| Formula | Space group | Case | Functional | IP [eV] |
|---|---|---|---|---|
| (001) NaCdAs surface | No. 62 | 12.0 Å thick film | HSE06 hybrid DFT | 3.42 |